DFT results

| compound | space group | case | method | εzz (z normal to the (0001) plane) [%] |
|---|---|---|---|---|
| TaMo3Se8 | P-6m2 | (0001) plane strained biaxially by -0.8% | r2SCAN+D3(BJ) | 0.321 |
| TaSn3SSe7 | P3m1 | +0.5% biaxial strain in the (0001) plane | r2SCAN+D3(BJ) | -0.352 |
| MgLa2SiO6 | R-3 | (0001) plane strained biaxially by -1.2% | hybrid DFT (HSE06) | 0.677 |
| TiSnPtS6 | R3 | +2% biaxial strain in the (0001) plane | HSE06+D3 | -1.954 |
| In6GaAs6Sb | R3m | (0001) plane strained biaxially by +1.2% | DFT (r2SCAN) | -0.672 |
| CsGdO2 | P63/mmc | (0001) plane strained biaxially by +3% | DFT-PBEsol | -1.546 |
| Cu6InSn | P-6m2 | (0001) plane strained biaxially by -0.75% | DFT (r2SCAN) | 0.597 |
| PbSb2O6 | P-31m | -1.5% biaxial strain in the (0001) plane | DFT (r2SCAN) | 1.772 |
| SnGe4Si7 | P3m1 | (0001) plane strained biaxially by +1.5% | DFT (r2SCAN) | -0.556 |
| BaSrIrMg | R3m | (0001) plane strained biaxially by +1.2% | DFT (r2SCAN) | -0.883 |
| Ni2Cu4Al | R3m | (0001) plane strained biaxially by -2.4% | DFT-PBEsol | 1.550 |
| Ru7Rh2Ni | P3m1 | -3% biaxial strain in the (0001) plane | DFT (r2SCAN) | 1.872 |
| Ta2WSiC4 | P3m1 | (0001) plane strained biaxially by +0.75% | DFT (r2SCAN) | -0.636 |
| RuGaCl6 | R-3 | (0001) plane strained biaxially by +3% | hybrid DFT (HSE06) | -1.973 |
| Rh2NiAl4 | R-3m | (0001) plane strained biaxially by -1.5% | DFT (r2SCAN) | 1.311 |
| MoSi4C5 | R3m | (0001) plane strained biaxially by -1% | DFT (r2SCAN) | 0.296 |